{"formula": "Ga2SeTe", "sg": "P-3m1", "case": "ultrathin sheet, 1 layer", "xc": "r²SCAN+D3(BJ)", "remark": "doubtful", "E_vac − E_CBM [eV]": 4.01}
{"formula": "NbO5V", "sg": "Cm", "case": "(010) slab, 5.5 Å film", "xc": "HSE03", "E_vac − E_CBM [eV]": 4.52}
{"formula": "GeN2OSi", "sg": "Cm", "case": "(010) slab, 6.0 Å film", "xc": "DFT-r2SCAN", "E_vac − E_CBM [eV]": 4.46}
{"formula": "BaCdAsF", "sg": "P4/nmm", "case": "(100) surface, 8.8 Å film", "xc": "DFT (LDA)", "E_vac − E_CBM [eV]": 2.89}
{"formula": "Hg2SSe", "sg": "P3m1", "case": "(11-20) surface, 6.5 Å film", "xc": "DFT-PBE", "E_vac − E_CBM [eV]": 4.53}
{"formula": "LiCl (lithium chloride)", "sg": "P63mc", "case": "(10-10) slab, 3.4 Å film", "xc": "DFT-r2SCAN", "E_vac − E_CBM [eV]": 1.16}
{"formula": "alpha-AlF3", "sg": "R-3c", "case": "(10-10) surface, 4.3 Å film", "xc": "DFT-PBE", "E_vac − E_CBM [eV]": 3.64}
{"formula": "Cl4PbSr", "sg": "R-3m", "case": "(11-20) slab, 10.0 Å film", "xc": "DFT-PBEsol", "E_vac − E_CBM [eV]": 2.84}